Calculated properties

Formula	System	Theory	Remark	E$_{t}$ − E$_{v}$ (+1/0), 4H-SiC [eV]	E$_{C}$ − ε(+1/0) of 4H-SiC [eV]	(+1/0) charge transition level above the a-SiO$_{2}$ VBM [eV]	E$_{C}$ − E$_{t}$ (+1/0, a-SiO$_{2}$) [eV]	E$_{t}$ − E$_{v}$ (0/-1), 4H-SiC [eV]	E$_{C}$ − ε(0/-1) of 4H-SiC [eV]
interstitial C near the polar-face SiO$_{2}$/4H-SiC interfaces, model 3	interface 1 of SiO$_{2}$ on Si-face 4H-SiC (0001), 1.9 Å into the 4H-SiC, coordinated by 1 C and 2 Si in charge state +2 and by 4 Si in charge state -2	DFT-HSE06	one site in one model; the defect moves or rebonds away from this site; its depth differs with its charge; this method missed its lab check	1.18	1.96	3.65	3.82	2.07	1.06